shorted thin-film capacitor of wurtzite-structured Al0.67Sc0.33N(0001) with Ti-terminated TiN(111) as top and bottom electrodes, 8 cation planes thick, ordered alloy with zigzag chains of the rarer cation, rock-salt TiN strained to fit the film, abrupt single-domain model, polarized from bottom to top, with one added H atom in the layer of cation plane 7 from the bottom, one per 55 Å², neutral cell, planes counted from the interface that the polarization points away from / r²SCAN+rVV10 (remark: not checked against measurements; the electrode is strained by up to 5.6%) / cation–anion polar displacement along the film normal in cation plane 1: 0.61 Å / cation–anion polar displacement along the film normal in cation plane 2: 0.50 Å / cation–anion polar displacement along the film normal in cation plane 3: 0.51 Å / cation–anion polar displacement along the film normal in cation plane 4: 0.52 Å / cation–anion polar displacement along the film normal in cation plane 5: 0.51 Å / cation–anion polar displacement along the film normal in cation plane 6: 0.50 Å
a shorted capacitor of tetragonal (P4mm) PbTiO3 (001) on SrO-ended SrRuO3(001) and under Pt(001), 17 cation planes thick, ending in TiO2, cubic perovskite SrRuO3 and fcc Pt strained to fit the film, abrupt single-domain model, polarized away from the top interface, planes counted from the interface that the polarization points away from / r²SCAN+rVV10 (remark: not checked against measurements) / cation–anion polar displacement along the film normal in cation plane 1: 0.22 Å / cation–anion polar displacement along the film normal in cation plane 2: 0.33 Å / cation–anion polar displacement along the film normal in cation plane 3: 0.28 Å / cation–anion polar displacement along the film normal in cation plane 4: 0.35 Å / cation–anion polar displacement along the film normal in cation plane 5: 0.27 Å / cation–anion polar displacement along the film normal in cation plane 6: 0.35 Å
ferroelectric Pca2_1 Hf0.5Zr0.5O2(111) film sandwiched between Ru(0001) electrodes under short-circuit conditions, 6 cation planes thick, ordered alloy, hcp Ru strained to fit the film, abrupt single-domain model, polarization counted from cubic fluorite, with Sr in place of all the outermost cations and 1 O removed for each outermost cation at its top interface, polarized toward the top interface, planes counted from the interface that the polarization points away from / r²SCAN+rVV10 (remark: not checked against measurements) / cation–anion polar displacement along the film normal in cation plane 1: 0.16 Å / cation–anion polar displacement along the film normal in cation plane 2: 0.19 Å / cation–anion polar displacement along the film normal in cation plane 3: 0.18 Å / cation–anion polar displacement along the film normal in cation plane 4: 0.18 Å / cation–anion polar displacement along the film normal in cation plane 5: 0.12 Å
a shorted capacitor of polar (Pca21) Hf0.5Zr0.5O2 (001) between O-ended RuO2(100) electrodes, 8 cation planes thick, ordered alloy, rutile RuO2 strained to fit the film, abrupt single-domain model, polarization counted from cubic fluorite, with 1/2 O added and 1/2 H added for each outermost cation at its top interface, polarized away from the top interface, planes counted from the interface that the polarization points away from / r²SCAN+rVV10 (remark: not checked against measurements; the film became distorted at an interface) / cation–anion polar displacement along the film normal in cation plane 1: -0.01 Å / cation–anion polar displacement along the film normal in cation plane 2: 0.14 Å / cation–anion polar displacement along the film normal in cation plane 3: 0.18 Å / cation–anion polar displacement along the film normal in cation plane 4: 0.19 Å / cation–anion polar displacement along the film normal in cation plane 5: 0.19 Å / cation–anion polar displacement along the film normal in cation plane 6: 0.18 Å
shorted capacitor of wurtzite AlN (0001) on Pt(111) and under Ti-ended TiN(111), 8 cation planes thick, fcc Pt and rock-salt TiN strained to fit the film, abrupt single-domain model, polarized toward the top interface, planes counted from the interface that the polarization points away from / r²SCAN+rVV10 (remark: not checked against measurements; an electrode reconstructed) / cation–anion polar displacement along the film normal in cation plane 1: 0.50 Å / cation–anion polar displacement along the film normal in cation plane 2: 0.57 Å / cation–anion polar displacement along the film normal in cation plane 3: 0.57 Å / cation–anion polar displacement along the film normal in cation plane 4: 0.57 Å / cation–anion polar displacement along the film normal in cation plane 5: 0.57 Å / cation–anion polar displacement along the film normal in cation plane 6: 0.57 Å
a shorted capacitor of tetragonal (P4mm) PbZr0.5Ti0.5O3 (001) between V(001) electrodes, 17 cation planes thick, ending in (Zr,Ti)O2, ordered alloy, bcc V strained to fit the film, abrupt single-domain model, planes counted from the interface that the polarization points away from / r²SCAN+rVV10 (remark: not checked against measurements; the electrode is strained by up to 5.3%) / cation–anion polar displacement along the film normal in cation plane 1: 0.43 Å / cation–anion polar displacement along the film normal in cation plane 2: 0.47 Å / cation–anion polar displacement along the film normal in cation plane 3: 0.36 Å / cation–anion polar displacement along the film normal in cation plane 4: 0.49 Å / cation–anion polar displacement along the film normal in cation plane 5: 0.36 Å / cation–anion polar displacement along the film normal in cation plane 6: 0.48 Å
MFM capacitor at 0 V (ferroelectric: Pca21 Hf0.5Zr0.5O2 (111), both electrodes: Pt (111)), 6 cation planes thick, ordered alloy, fcc Pt strained to fit the film, abrupt single-domain model, polarization counted from cubic fluorite, with 1/2 N added for each outermost cation at its top interface, polarized toward the top interface, planes counted from the interface that the polarization points away from / r²SCAN+rVV10 (remark: not checked against measurements; an electrode reconstructed) / cation–anion polar displacement along the film normal in cation plane 1: 0.12 Å / cation–anion polar displacement along the film normal in cation plane 2: 0.16 Å / cation–anion polar displacement along the film normal in cation plane 3: 0.16 Å / cation–anion polar displacement along the film normal in cation plane 4: 0.16 Å / cation–anion polar displacement along the film normal in cation plane 5: 0.16 Å / cation–anion polar displacement along the film normal in cation plane 6: 0.16 Å
a shorted capacitor of wurtzite Al0.67Sc0.33N (0001) on Pt(111) and under Ti(0001), 8 cation planes thick, ordered alloy with zigzag chains of the rarer cation, fcc Pt and hcp Ti strained to fit the film, single domain, polarized toward the top interface, planes counted from the interface that the polarization points away from / r²SCAN+rVV10 (remark: not checked against measurements; an electrode reconstructed; an interface reacted) / cation–anion polar displacement along the film normal in cation plane 1: 0.41 Å / cation–anion polar displacement along the film normal in cation plane 2: 0.48 Å / cation–anion polar displacement along the film normal in cation plane 3: 0.48 Å / cation–anion polar displacement along the film normal in cation plane 4: 0.48 Å / cation–anion polar displacement along the film normal in cation plane 5: 0.46 Å / cation–anion polar displacement along the film normal in cation plane 6: 0.47 Å
short-circuited bottom SrRuO3(001) (SrO-terminated) / tetragonal P4mm PbTiO3(001) / top Pd(001) capacitor, 17 cation planes thick, ending in TiO2, cubic perovskite SrRuO3 and fcc Pd strained to fit the film, abrupt single-domain model, polarized toward the top interface, planes counted from the interface that the polarization points away from / r²SCAN+rVV10 (remark: not checked against measurements) / cation–anion polar displacement along the film normal in cation plane 1: 0.17 Å / cation–anion polar displacement along the film normal in cation plane 2: 0.18 Å / cation–anion polar displacement along the film normal in cation plane 3: 0.16 Å / cation–anion polar displacement along the film normal in cation plane 4: 0.18 Å / cation–anion polar displacement along the film normal in cation plane 5: 0.16 Å / cation–anion polar displacement along the film normal in cation plane 6: 0.18 Å
wurtzite Al0.75Y0.25N(0001) thin-film capacitor with its top and bottom W(110) electrodes shorted together, 8 cation planes thick, ordered alloy with zigzag chains of the rarer cation, bcc W strained to fit the film, single domain, planes counted from the interface that the polarization points away from / r²SCAN+rVV10 (remark: not checked against measurements; the electrode is strained by up to 5.4%; an interface reacted) / cation–anion polar displacement along the film normal in cation plane 1: 0.60 Å / cation–anion polar displacement along the film normal in cation plane 2: 0.59 Å / cation–anion polar displacement along the film normal in cation plane 3: 0.59 Å / cation–anion polar displacement along the film normal in cation plane 4: 0.59 Å / cation–anion polar displacement along the film normal in cation plane 5: 0.59 Å / cation–anion polar displacement along the film normal in cation plane 6: 0.60 Å
a shorted capacitor of wurtzite AlN (0001) between Pt(111) electrodes, 8 cation planes thick, fcc Pt strained to fit the film, abrupt single-domain model, with 1/3 N added for each outermost cation at its top interface, polarized toward the top interface, planes counted from the interface that the polarization points away from / r²SCAN+rVV10 (remark: not checked against measurements; an electrode reconstructed) / cation–anion polar displacement along the film normal in cation plane 1: 0.50 Å / cation–anion polar displacement along the film normal in cation plane 2: 0.58 Å / cation–anion polar displacement along the film normal in cation plane 3: 0.58 Å / cation–anion polar displacement along the film normal in cation plane 4: 0.58 Å / cation–anion polar displacement along the film normal in cation plane 5: 0.58 Å / cation–anion polar displacement along the film normal in cation plane 6: 0.58 Å
slab of hexagonal wurtzite Ga0.67Sc0.33N(0001) in contact on both sides with the W-terminated surface of short-circuited WN(0001) electrodes, 8 cation planes thick, ordered alloy with zigzag chains of the rarer cation, NiAs-type WN strained to fit the film, single domain, planes counted from the interface that the polarization points away from / r²SCAN+rVV10 (remark: not checked against measurements; an interface reacted) / cation–anion polar displacement along the film normal in cation plane 1: 1.22 Å / cation–anion polar displacement along the film normal in cation plane 2: 0.59 Å / cation–anion polar displacement along the film normal in cation plane 3: 0.58 Å / cation–anion polar displacement along the film normal in cation plane 4: 0.58 Å / cation–anion polar displacement along the film normal in cation plane 5: 0.59 Å / cation–anion polar displacement along the film normal in cation plane 6: 0.61 Å
a shorted capacitor of wurtzite AlN (0001) between O-ended RuO2(101) electrodes, 8 cation planes thick, rutile RuO2 strained to fit the film, single domain, polarized from bottom to top, with one N vacancy in the outermost layer at the top interface, one per 50 Å², neutral cell, planes counted from the interface that the polarization points away from / r²SCAN+rVV10 (remark: not checked against measurements; an electrode reconstructed) / cation–anion polar displacement along the film normal in cation plane 1: 1.12 Å / cation–anion polar displacement along the film normal in cation plane 2: 0.55 Å / cation–anion polar displacement along the film normal in cation plane 3: 0.56 Å / cation–anion polar displacement along the film normal in cation plane 4: 0.56 Å / cation–anion polar displacement along the film normal in cation plane 5: 0.56 Å / cation–anion polar displacement along the film normal in cation plane 6: 0.56 Å
short-circuited capacitor of tetragonal P4mm PbZr0.5Ti0.5O3(001) with TiN(001) electrodes, 16 cation planes thick, ending in (Zr,Ti)O2 below and PbO above, ordered alloy, rock-salt TiN strained to fit the film, abrupt single-domain model, polarized away from the top interface, planes counted from the interface that the polarization points away from / r²SCAN+rVV10 (remark: not checked against measurements; the electrode is strained by up to 5.5%) / cation–anion polar displacement along the film normal in cation plane 1: 0.56 Å / cation–anion polar displacement along the film normal in cation plane 2: 0.36 Å / cation–anion polar displacement along the film normal in cation plane 3: 0.48 Å / cation–anion polar displacement along the film normal in cation plane 4: 0.36 Å / cation–anion polar displacement along the film normal in cation plane 5: 0.47 Å / cation–anion polar displacement along the film normal in cation plane 6: 0.35 Å